DFT results

Within hybrid DFT (HSE06), a Zn substitutional on Au (Zn_Au) (11-fold site) in Al2Au7Mg (Fmmm, #69) (substitution level 1/21) (remark: doubtful: it includes the strain energy of another functional's geometry) is found to have a substitution energy of 0.27 eV.

Ge substituting for S (site 1 of 8) in AsS2 (P21) (1 in 16) was studied in r²SCAN+rVV10, where its substitution energy equals 1.93 eV.

Within vdW-DF-cx, Ta substituting for Ti (site 2 of 2) in Ti3VC3 (Cmcm) (1 in 12) (remark: doubtful: it includes the strain energy of another functional's geometry) is found to have a substitution energy of 0.06 eV.

Within hybrid DFT (HSE06), Si substituting for As in TaNbCAs (P-3m1) (1 in 8) is found to have a substitution energy of 0.56 eV.

A Co substitutional on Pd (Co_Pd) in Sn4Pd2Sb (R-3m, #166) (substitution level 1/8) was studied in hybrid DFT (HSE06) (remark: doubtful), where its substitution energy equals 1.86 eV.

An Ag substitutional on Cd (Ag_Cd) in CdPb3SSe3 (P1, #1) (substitution level 1/4) was studied in hybrid DFT (HSE06) (remark: doubtful: it includes the strain energy of another functional's geometry), where its substitution energy equals 1.51 eV.

Within hybrid DFT (HSE06), Mn substituting for Mg in MgSc2Au (P4/mmm) (1 in 8) is found to have a substitution energy of 1.60 eV.

As substituting for Si (6-fold site) in TiTaSi (P31m) (1 in 9) was studied in hybrid DFT (HSE06), where its substitution energy equals 0.05 eV.

Co substituting for As in Sc4Sb2AsTe (P2/m) (1 in 4) was studied in hybrid DFT (HSE06), where its substitution energy equals 4.76 eV.

A Cr substitutional on In (Cr_In) in cubic indium nitride (substitution level 1/16) was studied in DFT (PBEsol), where its substitution energy equals -0.25 eV.

I substituting for Br (site 1 of 2) in CsYIn2Br6 (R3) (1 in 18) was studied in DFT (PBEsol), where its substitution energy equals 0.46 eV.

Within hybrid DFT (HSE06), C substituting for N in PdCu3N (Pm-3m) (1 in 8) is found to have a substitution energy of 0.69 eV.

Within DFT (r2SCAN), a Zr substitutional on Ca (Zr_Ca) in Cu2CaO3 (Pmmn, #59) (substitution level 1/8) (remark: doubtful) is found to have a substitution energy of -2.09 eV.

A Cd substitutional on Al (Cd_Al) in AlIn2As3 (Cm, #8) (substitution level 1/5) was studied in DFT (PBEsol) (remark: doubtful), where its substitution energy equals 1.20 eV.

A B substitutional on C (B_C) (next to 6 Hf) in Ta4Hf2C5 (C2/m, #12) (substitution level 1/15) was studied in DFT (r2SCAN), where its substitution energy equals 0.76 eV.

Within DFT (PBEsol), an In substitutional on B (In_B) in chalcopyrite CuBS2 (substitution level 1/8) is found to have a substitution energy of 0.75 eV.

An As substitutional on Se (As_Se) in ordered PbSe0.5S0.5 (P4/mmm, #123) (biaxial ε_∥ = +0.75% on (001), doping level 1/8) was studied in DFT (PBEsol), where its substitution energy equals 1.52 eV.

Na substituting for Sr in SrAuSbSe3 (P21/m) (1 in 4) was studied in OFR2 (remark: doubtful: it includes the strain energy of another functional's geometry), where its substitution energy equals 2.44 eV.

Within optPBE-vdW, Ge substituting for In in BaMgPt2In (I-4m2) (1 in 5) (remark: doubtful: it includes the strain energy of another functional's geometry) is found to have a substitution energy of -0.03 eV.

Within hybrid DFT (HSE06), Ge substituting for Mg (6-fold site) in Mg2SiO4 (Cmc21) (1 in 20) is found to have a substitution energy of 5.85 eV.

A Si substitutional on As (Si_As) (site 2 of 2) in α-arsenic triselenide (substitution level 1/16) was studied in HSE06+D3(BJ) (remark: doubtful: it includes the strain energy of another functional's geometry), where its substitution energy equals 0.57 eV.

A P substitutional on S (P_S) (next to 2 In and 1 Sc) in InScS3 (Cc, #9) (substitution level 1/18) was studied in GAM (remark: doubtful: it includes the strain energy of another functional's geometry), where its substitution energy equals 2.39 eV.

Within PET-MAD-S 1.6 (machine-learned potential), Cu substituting for Zn in Ca3Ni2Zn2Sb4 (P-3m1) (1 in 6) is found to have a substitution energy of 0.69 eV.

Within DFT (r2SCAN), Cd substituting for Al in τ-MnAl (P4/mmm) (1 in 16) (remark: doubtful) is found to have a substitution energy of 1.47 eV.